Calculated properties

[r2SCAN+rVV10] Pca2_1 HfO2 (101) slab in vacuum (8 cation layers), polar c axis, 1 O adsorbed as peroxide per 36 Å² cell on each surface (remark: not checked against measurements; includes the effect of the field from its faces' net charge; it may have no barrier to the lower form; only metastable): excess stress per surface in the direction of the 5.01 Å cell edge (positive values tensile) = -3.65 N/m, half the slab's total excess 2D stress perpendicular to the 5.01 Å lattice vector (tensile positive) = 3.48 N/m, magnitude of the excess shear stress per face along the 5.01 Å cell edge = 0.11 N/m